Mo$_{3}$PdSe$_{8}$ (R$\bar{3}$, #148) was studied in DFT-PBEsol, where its alloy formation enthalpy from the Pbca parent compounds PdSe$_{2}$ and MoSe$_{2}$ equals -61.55 meV per atom, its Poisson's ratio from the Hill-averaged bulk and shear moduli equals 0.297, its longitudinal wave velocity of the polycrystalline aggregate equals 5.112 km s⁻¹, its transverse elastic wave velocity in the polycrystal equals 2.748 km s⁻¹ and its θ$_{D}$ from the mean sound velocity equals 341.1 K.